Within ωB97M-V//r²SCAN+rVV10, the reaction O-SiMe2(NMe2)* + N2O → O-SiMe(NMe2)(OMe)* + N2 (oxidant's insertion; following O-H* + SiMe2(NMe2)2 → O-SiMe2(NMe2)* + HNMe2; the grafted Si is bonded to one O of the surface) on α-cristobalite SiO2(101) with 4.9 Q3 silanols (single Si-OH) per nm² (periodic surface cell, 1.63 nm²) (remark: not checked against measurements) is found to have an activation energy from the adsorbed state of 2.78 eV, an apparent activation energy (TS relative to the separated reactants) of 2.50 eV, a barrier for the back reaction of the adsorbed products of 6.19 eV and an E_a,overall incl. desorption (largest energy increase from any state to a later one) of 2.78 eV.
The reaction Si-H* + SiPh(OMe)3 → Si-SiPh(OMe)2* + MeOH (ligand exchange on a hydrogen-ended surface) on H-terminated Si(100)-(2×1) with one H per dimer atom (periodic surface cell, 1.18 nm²) was studied in r²SCAN+rVV10 (remark: not checked against measurements), where its activation energy from the adsorbed state equals 1.87 eV, its apparent activation energy (TS relative to the separated reactants) equals 1.37 eV, its barrier for the back reaction of the adsorbed products equals 1.10 eV and its E_a,overall incl. desorption (largest energy increase from any state to a later one) equals 1.87 eV.